## Cr2MoO6 in P312
PBE results
mean atomic volume: 10.2 Å3/atom

## Zn(OH)2·H2O in Pna21
r2SCAN+rVV10 results
net magnetization: 0.00 Bohr magnetons per atom

## As2Li3Ni in Pn-3m
PBE results
heat of formation: -0.37 eV atom⁻¹

## Gd4PbSe3 in I4/mmm
r2SCAN results
maximum local moment m_max: 7.06 Bohr magnetons
magnetisation μ0M: 0.00 T
abs((N_↑ − N_↓)/(N_↑ + N_↓)) at EF: 0.0 %
energy by which FM order is favored over the best competing order: -22 meV per magnetic atom

## LiAlSi2N4 in Cmc21
PBE results
density ρ: 3.10 g cm⁻³
energy of cohesion: 5.54 eV atom⁻¹

## Cd3BeS4 in P63mc
PBEsol, harmonic results
minimum PBEsol ω_opt at Γ (< 0 if imaginary): 41 cm^-1
PBEsol wavenumber of the highest mode at q = 0 with no LO-TO correction: 527 cm^-1
lowest phonon frequency at cell-doubling q-points (PBEsol, negative if imaginary): 37 cm^-1
PBEsol minimum phonon frequency ω_min (negative if imaginary, otherwise set to 0): 0 cm^-1
ω_max (PBEsol phonons): 544 cm^-1
mean vibrational frequency calculated with the PBEsol functional: 223 cm^-1

## Tl2HgCl4 in P4/mmm
r2SCAN with spin-orbit coupling results
VB-edge spin splitting Δv from r2SCAN: 0.000 meV
r2SCAN-calculated Rashba SOC parameter α of the VB edge: 0.00 eV Å
spin splitting at the bottom of the conduction band with the r2SCAN meta-GGA: 0.000 meV
Rashba parameter at the conduction band minimum (r2SCAN): 0.00 eV Å
valley splitting Δv of the valence band edge at the r²SCAN level: 0.000 meV

## Cd2Cs3F7 in I4/mmm
derived from the RPA on the volume (on PBEsol's orbitals) results
ρ_RPA: 5.31 g cm⁻³

## BaNNbO2 in Pmc21
PBE results
heat of formation: -2.27 eV atom⁻¹

## TlCu3S2 in P-42m
HSE06 results
theoretical smallest direct gap: 2.40 eV
density ρ: 4.83 g cm⁻³
signed distance to the hull of all other phases (positive above): 79 meV/atom

## Ag2GaLi4 in C2
r2SCAN+rVV10 results
heat of formation: -0.14 eV atom⁻¹

## Br5Cl3K2Mo2 in C2
r2SCAN results
mean atomic volume: 30.4 Å3/atom